| formula | case | theory | interatomic Br-In distance in the activated complex (bond made by the reaction) [Å] | interatomic H-F distance in the activated complex (bond made by the reaction) [Å] | hydrogen-bromine distance in the transition-state geometry, for the bond that breaks [Å] | F–In separation at the saddle point (shortest of 3 bonds broken in the reaction) [Å] | length of the longest of 3 scissile F-In bonds in the transition-state geometry [Å] | lower limit of the imaginary vibrational frequency at the transition state [cm^-1] |
|---|---|---|---|---|---|---|---|---|
| fluorinated In$_{2}$O$_{3}$(111) surface of the bixbyite phase at a F coverage of 3.4 nm⁻² | ligand transfer F* + HBr → Br* + HF, which hands Br to a top In atom (originally bonded to 3 O and 3 F), 1.78 nm² surface cell | r2SCAN+rVV10 | 3.01 | 1.39 | 1.51 | 2.25 | 2.88 | 95 |